LiTiPdGa (F-43m) by TPSS -> electron effective mass 2.22 mₑ
Ti2Pt2GeSi (R3m) by DFT-LDA -> electron effective mass 0.53 mₑ